Simulation summary

According to r²SCAN+rVV10//rev-vdW-DF2, NO adlayer/Al-terminated D0₂₃-ZrAl₃(110) (periodic surface cell of 1.47 square nanometres) (remark: not checked against measurements; the surface itself rearranges; at best metastable in rev-vdW-DF2; may be too high, as it was run without spin) has an E_ads per adsorbate at 4.1 nm⁻² (average, negative = bound) of -3.01 eV and an E_ads per adsorbate at 5.4 nm⁻² (average, negative = bound) of -2.91 eV. At the RPBE//r²SCAN+rVV10 level, the etch step (*N)2SiF2 + HF(g) → (*N)SiF3 + *NH (HF breaking the Si-N back bond, with a neighbouring group of the surface as the proton's relay; once the site has reacted with 1 HF) on β-Si₃N₄(101̄0) with a mixed termination of 4.5 NH₂ nm⁻² and 4.5 NH nm⁻² (lateral cell size: 1.32 nm²) (remark: not checked against measurements; other bonds change too) shows a reaction energy from separated reactants to product at the most favorable site found of -0.79 eV. According to HISS, As substituting for O (As_O) in alpha-Al₂O₃ (μ_tot(q = +4) = 1 μB, μ_tot(q = +3) = 0 μB) (remark: it has rearranged away from the named sites; an unsure charge correction; such values missed their lab check) has a vertical PL energy, conduction band electron captured by the defect at q = +4 of 4.07 eV, a vertical excitation energy from the defect level to the CBM, initial charge state +3 of 7.52 eV, a vertical luminescence energy for valence-band hole capture, initial defect charge +3 of 1.93 eV and a vertical valence-band-to-defect transition energy, initial charge +4 of 5.38 eV. At the DFT-r2SCAN level, dissolved Ir in MoSi2 (I4/mmm) (rich limits set by the pure elements or spontaneous vacancies, ignoring other compounds) (remark: this method missed its lab check; may not be converged with the cell's size; this route is in doubt) shows an equilibrium Ea for Mo-vacancy-assisted diffusion from the ground-state site, Mo-rich of 9.90 eV, an equilibrium Ea for Si-vacancy-assisted diffusion from the ground-state site, Mo-rich of 2.91 eV, an equilibrium Ea for Mo-vacancy-assisted diffusion from the ground-state site, Si-rich of 8.49 eV and an equilibrium Ea for Si-vacancy-assisted diffusion from the ground-state site, Si-rich of 5.73 eV. At the DFT-HSE06 level, the Fe interstitial (Feᵢ) in alpha-BeO (remark: a lower state may be missing; not converged with the cell's size; less sure for a partly filled d or f shell; the host's gap may be too narrow; the guest may have taken a host atom's site; this method missed its lab check) shows an E(-2/0) - E_VBM of 8.00 eV and an E_CBM - E(-2/0) of 1.56 eV. At the DFT-r2SCAN level, an excess argon atom in a-TaN (in one cell, at the most stable site, with nearby atoms N 2.54, Ta 2.62, N 2.71, Ta 2.77, N 2.79, N 2.80, Ta 2.85, N 2.91, Ta 3.34 Å away) (remark: a most stable site has a host atom moved to another place, and a lower one may have been missed; a learned potential made the glass) shows a lowest of the three Ar vibrational frequencies with host atoms fixed of 184 cm^-1, a frozen-host Ar vibrational frequency ν2 (second of three in ascending order) of 195 cm^-1 and a ν_max of the three Ar modes (host fixed) of 254 cm^-1. At the RPBE on rescaled r²SCAN geometries level, a freestanding NW (wire axis ∥ [110], D = 0.99 nm) of cubic OsAl (Pm3̄m) (24-atom Al₁₂Os₁₂ repeat unit, axial transport at 300 K) (remark: not checked against measurements; partly reconstructed from the ideal cut; very sensitive to the Fermi level) shows a ballistic conductance for a Fermi level shift of -0.2 eV of 2.92 G₀, a ballistic conductance for a Fermi level shift of -0.1 eV of 1.52 G₀, a ballistic conductance for a Fermi level shift of +0.1 eV of 2.80 G₀ and a ballistic conductance for a Fermi level shift of +0.2 eV of 5.89 G₀. At the ωB97M-V/SMD//B3LYP-D4 level, the reaction H₂O₂ + Si(OSiH₃)₄ → Si(OOH)(OSiH₃)₃ + SiH₃(OH) in aqueous solution (1 M undissociated species in pure water, implicit solvent only) (remark: checked against only a few measurements) shows a reaction Gibbs energy ΔrG at 25 °C of 32.2 kJ/mol and an electronic reaction energy ΔE of 31.1 kJ/mol. According to HSE06 ΔSCF on r²SCAN+rVV10 geometries, an O atom (in ClMoO2; bonded to Mo, and to Hf of the surface) of the adsorbed product of the step N-H* + MoO2Cl2 → N-MoO2Cl* + HCl on aminated monoclinic HfO2(001), with 3.8 bridging NH2 and 3.8 bridging OH per nm² (coverage 0.95 per nm²) (remark: its lab check passed, but had no case like this; the surface is metastable, as it has a lower form; the product may have lower forms) has an O 1s binding energy shift relative to the substrate peak of 0.20 eV. At the r²SCAN ΔSCF level, a complex of La substituting for Zr and C substituting for O (La_Zr–C_O) in monoclinic ZrO₂ (charge +3, on the O site with 3 Zr at 2.05 to 2.16 Å, atom: Zr with 6 O at 2.09 to 2.22 Å and 1 C at 2.47 Å, 2.3 Å from the defect) (remark: such values missed their lab check, which had only other elements) shows a Zr 3d core-level shift relative to the perfect crystal of 0.52 eV, an initial-state component of the zirconium 3d XPS chemical shift, referenced to the defect-free host of 0.60 eV and a final-state contribution to the Zr 3d core-level shift relative to the perfect crystal of -0.08 eV. According to PBEsol on r²SCAN geometries, an added Ni atom in a-SiOCN (11% H) (q = -1, midgap Fermi level, mean over the most stable site in each supercell) (remark: not checked against measurements; the glass is a bond-switching model; this method may prefer other sites) has a dissolution energy relative to bulk Ni of 2.83 eV and a formation energy with μ_Ni set to the energy of an isolated Ni atom of -2.63 eV. According to r²SCAN+rVV10//rev-vdW-DF2, the reaction H2* → 2 H* on Ru(10-15) precovered with 3.0 tmm per nm² (1.35 nm² cell, tmm: trimethylenemethane) (remark: not checked against measurements; the search may have missed a lower arrangement of the layer) has a reaction energy relative to isolated adsorbed species, without coadsorbate interactions of -0.64 eV. At the harmonic transition-state theory on RPBE//rev-vdW-DF2 level, the reaction AlH(N(CH3)2)2* → Al(N(CH3)2)2* + H* on Al/Cu-terminated θ-CuAl2(101) shows a log10 of the forward rate constant in s⁻¹ at 200 °C of 11.5, a log10 of the forward rate constant in s⁻¹ at 300 °C of 12.1, a log10 of the forward rate constant in s⁻¹ at 400 °C of 12.5, a log10 of the reverse reaction rate per site in s⁻¹ at unit coverages and 300 °C of 12.1 and a log10 of the reaction probability per gas-surface collision at 300 °C of -0.6. At the r²SCAN molecular dynamics level, a struck In lattice atom in cubic InP (F4̄3m) (PKA coordinated by 4 P, 144-atom supercell, 0 K, recoil direction [-1 -0.72 0.65], 11° from the direction to a bonded neighbor, impact parameter 0.5 Å with the P atom 2.5 Å ahead) shows a peak displacement of the struck atom (17.2 eV recoil) of 3.81 Å. At the r²SCAN+rVV10 level, the band of the Mo-Cl stretch of Cl bonded to Mo (one mode per cell) at the reacting site after the step O-MoCl4* + H2O → O-MoCl3(OH)* + HCl (earlier: MoCl5 binds at O-H and loses Cl as HCl) on α-cristobalite SiO2(101) with 4.9 single silanols per nm² (1.6 nm² cell) (remark: the product may have lower forms; less sure, as it couples to atoms that were held) shows a fraction of the band's vibrational character from the assigned motion of 73 %. According to BEEF-vdW on rescaled rev-vdW-DF2 geometries, Cl in-diffusion at Al-terminated Al₃Ta(110) (1.4 Cl/nm², surface → subsurface (2.15–5 Å), most stable sites) (remark: not checked against measurements; the saddle leads to a state with a displaced host atom) has an overall activation energy (no ZPE) of 7.28 eV. At the B3LYP-D4/C-PCM level, the third intermediate in the aqueous cleavage of the Si-O bond of SiF3-OSi(OH)3 (a cluster model of SiO2) by H2O2 (keeping its O-O bond) (3 further explicit waters, etchant at 1 mol/L, associative path; at this point: adduct) shows a Si–O distance to the leaving group of 1.975 Å. At the TASK level, a vacant O site with NH introduced, near the interface of amorphous HfO₂ on amorphous InGaZn₄O₇ (within non-crystalline HfO₂, 0.2 Å from interface no. 1) (remark: one site in one model; the glass itself may hold the carrier; the passivant doesn't stay bonded at the defect; the defect moves or rebonds away from this site; includes a wider rearrangement of the stack; its depth differs with its charge; the same calculation in HSE06 missed its lab check) shows a thermodynamic transition level ε(+4/+3) relative to the valence band maximum of amorphous InGaZn₄O₇ of 0.62 eV. At the PBE0-D3(BJ)/SMD//B3LYP-D4 level, Si–Si bond rupture in aqueous medium with OH⁻ as the etching species (silicon represented by the cluster SiH(SiH₃)₂–SiH₃) (4 additional explicit water molecules, 1 M etchant, associative mechanism) (remark: this method missed its lab check) shows a Gibbs energy change ΔG for forming the prereaction complex from the separated reactants at 25 °C of 30.5 kJ/mol, an activation free energy from the separated reactants to the first transition state (Si–O bond formation) at 25 °C of 51.7 kJ/mol, a free energy of intermediate 1 (adduct) at 25 °C with respect to the separated reactants of 42.8 kJ/mol, a G(TS2) − G(separated reactants) for the Si–Si bond-breaking step at 25 °C of 63.6 kJ/mol, a relative Gibbs energy ΔG of INT2 (bond cleaved, incoming group bound to the central atom, 25 °C, separated reactants as zero) of 54.8 kJ/mol and a Gibbs free energy of TS3 (H transfer) relative to the separated reactants at 25 °C of 52.1 kJ/mol. At the DFT-HSE06 level, near-interface H interstitial in the o-Hf₀.₅Zr₀.₅O₂(100)/a-Al₂O₃ stack (d = 3.5 Å from interface 1 into a-Al₂O₃, bonding: 1 O (q = +1), 2 Al (q = -1)) (remark: one site in one model; its depth differs with its charge; this method missed its lab check; includes rebonding) shows a mass-weighted displacement ΔQ between charge states +1 and -1 of 9.9 amu^½ Å. At the RPBE level, In/Ni(100), single adatom at a close-packed step shows an E(step foot) − E(terrace) of -0.308 eV. According to collision-limit rate theory on CCSD(T)//ωB97X-D3(BJ), the bimolecular gas-phase exchange TiH₃I + AlH₃ → TiH₄ + AlH₂I (remark: not checked against measurements; no saddle was found, and the real rate may be far lower; the pair may be trapped as a complex) has an upper-bound log₁₀[k∞(100 °C)/(cm³ molec⁻¹ s⁻¹)] of -17.6, an upper-bound log₁₀[k∞(200 °C)/(cm³ molec⁻¹ s⁻¹)] of -15.9, an upper-bound log₁₀[k∞(300 °C)/(cm³ molec⁻¹ s⁻¹)] of -14.7 and an upper-bound log₁₀[k∞(400 °C)/(cm³ molec⁻¹ s⁻¹)] of -13.9. At the PBEsol ΔSCF on r²SCAN+rVV10 geometries level, a C atom (in C7H9Ru; bonded to 3 C and Ru) of the adsorbed product of the step Ru(EtCp)2 → Ru(EtCp)* + EtCp* on Ir(111), with a quarter layer of O in fcc hollows (2×2) (coverage 0.98 per nm²) (remark: its lab check passed, but had no case like this; the product may have lower forms) shows a C 1s BE (vs. EF, one-point calibration to experiment) of 284.79 eV. At the r²SCAN on HSE06 geometries level, a complex of Sc substituting for Mg and Ga substituting for Mg (Sc_Mg–Ga_Mg) in cubic MgO (Fm3̄m) (charge -1, spin 1/2, about C2v symmetry, nucleus: Ga with 6 O at 2.19 to 2.44 Å, part of the defect, 2.71 Å from the atom with the most spin) (remark: the isotropic part lacks core polarization; in a test radical the isotropic part was over 25% off the all-electron value) shows a Fermi contact term for ⁶⁹Ga of -724 MHz and a Ga-69 dipolar hyperfine constant A_dip (A∥ = A_iso + 2A_dip) of -11.7 MHz.